First-principles data

Calculations on In4GaSb3As2 [Cm] with PBEsol0 (remark: doubtful: it includes the strain energy of another functional's geometry) yield an energy relative to the composition-weighted average of In<sub>4</sub>GaAs<sub>5</sub> and In<sub>4</sub>GaSb<sub>5</sub> in their Imm2 forms of 25.69 meV atom⁻¹.
With PBEsol, we obtain for orthorhombic In<sub>4</sub>GaSb<sub>4</sub>As [Imm2] an energy relative to the composition-weighted average of In<sub>4</sub>GaAs<sub>5</sub> and In<sub>4</sub>GaSb<sub>5</sub> in their Imm2 forms of 18.49 meV atom⁻¹.